First-principles data

Crystal, Space group, Case, Functional, Remark, Result
CdCu6In, P-6m2, -, optB86b-vdW, -, heat of formation 0.03 eV per atom
AuF6Fe, R-3, -, N12-SX, -, calculated bandgap 2.41 eV
MgSn4Se5, R-3m, -1% biaxial strain in the (0001) plane, DFT-r2SCAN, -, a-axis lattice constant 4.143 angstrom; c-axis length 52.09 angstrom; density 5.750 g/cc; mean distance to the closest neighbouring atom 2.931 angstrom; shortest bond length from Sn to its first coordination sphere 2.981 angstrom; longest Sn–neighbour distance in the first coordination sphere 3.026 angstrom
HgNa2S3SnTe, Cm, -, DFT-PBEsol, without LO-TO splitting, highest-frequency Γ mode without LO–TO splitting 335 1/cm
Ge2La2NbTi, P-4m2, "(001) biaxial strain, ε∥ = +2%, ε⊥ = 0", HISS, -, "density of states within about 0.2 eV of the Fermi energy 0.497 states/eV per atom; E(ε) − E(0) 12.14 meV per atom; average in-plane normal stress (+ tensile, − compressive) 3.831 GPa"
NiN, F-43m, -, DFT-HSE06, -, density of states within about 0.2 eV of the Fermi energy 0.643 states/eV per atom; avg. Fermi velocity vF 7.053 10⁵ m/s
GePb3S4, R-3m, -, BEEF-vdW, -, heat of formation -0.52 eV per atom
Pb2ZnS3, C2/m, -, DFT-r2SCAN, -, mean atomic volume 24.0 Å³ per atom